Task: estimate the a mean-field microkinetic model on r2SCAN+rVV10//rev-vdW-DF2 (worse than guessing on published processes) result for thermal ALD of Mo on Mo(321) from MoF6, then SiH4 (doses: 10 Pa for 2 s then 100 Pa for 10 s, with 5 s purges) (remark: this model missed its lab check; every site acts as a step edge in the model; some by-products' volatility is assumed; self-limited growth; the outcome rests on a by-product's vapour pressure, which is very unsure).
Answer: net growth per cycle (GPC) of Mo at 200 °C 7.8 atoms/nm²